1. (101) face of alpha-cristobalite SiO2 carrying 4.9 hydroxyls per square nanometre as single silanols, N atom (in C6H17HfN2; bonded to 2 C and Hf; one of 2 alike) of the adsorbed product of the step O-Hf(NEtMe)3* + H2 → O-HfH(NEtMe)2* + HNEtMe (earlier: Hf(NEtMe)4 binds at O-H and loses NEtMe as HNEtMe), 0.61 nm⁻² coverage: r²SCAN ΔSCF on r²SCAN+rVV10 geometries (remark: its lab check passed, but had no case like this; the product may have lower forms) N 1s core-level binding energy (CLBE, from the surface's pre-adsorption vacuum level, aligned to one measured peak) 402.82 eV
2. zinc-blende SiGe [F-43m], interstitial H next to interstitial O, an ordered alloy, charge +1, atom: O with 1 H at 0.98 Å, 1 Si at 1.73 Å and 1 Ge at 1.94 Å, part of the defect: PBEsol ΔSCF on r²SCAN geometries (remark: such values missed their lab check; one k-point can split like atoms by about 0.3 eV) O 1s binding energy minus that of interstitial oxygen in charge state 0 2.78 eV
3. gas-phase reaction CuCp(NH3) → CuCp + NH3: r²SCAN-D4//PBE0-D3(BJ) (remark: this method missed its lab check) bond dissociation energy at 298 K (as an enthalpy) 161.7 kJ mol⁻¹
4. aqueous cleavage of the Si-O bond of Si(OH)2-O in the ring Si(OH)2O(Si(OH)2O)3 (a cluster model of SiO2) by OH⁻, 1 M etchant, 3 more waters treated explicitly, associative channel: PBE0-D3(BJ)/SMD//B3LYP-D4 (remark: this method missed its lab check) overall free-energy barrier ΔG‡ (25 °C, largest climb from the reactants or any earlier minimum) 60.1 kJ mol⁻¹, log10 of the per-bond transition state theory rate in s⁻¹ at 25 °C in 1 M etchant 2.3